Computed values

With r2SCAN+rVV10 with HSE06 band edges, we obtain for P21/c As2Se3(010) on Pnma SnS(100) a valence offset (film less substrate) of -0.944 eV and a conduction offset (film less substrate) of -0.208 eV.

With HSE06 with spin–orbit coupling, we obtain for the junction between AlAs0.375P0.375Sb0.25 and AlAs1−xPx (x = 0.375), pseudomorphic on GaAs(001) an electron barrier from the first layer into the second of -0.0521 eV, a hole barrier from the first layer into the second of 0.506 eV, a calculated first layer's gap of 1.48 eV and a calculated second layer's gap of 1.93 eV.

Calculations on YNi4Si in Cmmm with r2SCAN yield a density of 7.32 g/cm³, an energy above competing phases of -55 meV/atom, a cohesive energy of 5.15 eV/atom and a states at Fermi level of 0.59 per eV per atom.

Calculations on AuSn(10-11)/ZnP2(001) with r2SCAN+rVV10 yield a shortest distance across of 2.35 Å and an interface dipole of 0.268 eV.

Calculations on hexagonal MoTe2(0001) with a Ti6O(10-10) overlayer with r2SCAN+rVV10 with HSE06 band edges (remark: this method failed a lab check: a barrier's change between two metals on one substrate) yield an electron barrier of 0.411 eV and a hole barrier of 0.797 eV.

With r2SCAN+rVV10, we obtain for SiGe(110)/KZnF3(100), lattice match 3 a work of separation of 0.819 J/m², a shortest distance across of 1.63 Å and an interface dipole of 0.179 eV.

With r2SCAN+rVV10 with HSE06 band edges, we obtain for the SrBiO3(010)/BaSnO3(110) interface a valence offset (film less substrate) of 1.68 eV and a conduction offset (film less substrate) of 0.190 eV.

Calculations on amorphous Nd2O3 on GaN with r2SCAN with hybrid band edges (remark: a learned potential made the glass; 4f levels left out) yield a hole barrier of 0.129 eV.

With r2SCAN, we obtain for the Pt host with Pb solute at T = 900 K a segregation energy at the deepest site of -1.03 eV and a volume added per dissolved atom of 6.91 Å³.

With r2SCAN+rVV10, we obtain for Pnma BaCu2S2(100) on P4mm PbTiO3(100) a work of separation of 1.27 J/m², a shortest distance across of 2.25 Å and an interface dipole of -0.150 eV.

With r2SCAN+rVV10 with HSE06 band edges, we obtain for a ZrNCl/InSe heterobilayer an electron barrier from the lower sheet into the upper of -0.470 eV.

Calculations on Al(100)/InBr(010), lattice match 2 with r2SCAN+rVV10 yield a shortest distance across of 3.03 Å and an interface dipole of 0.291 eV.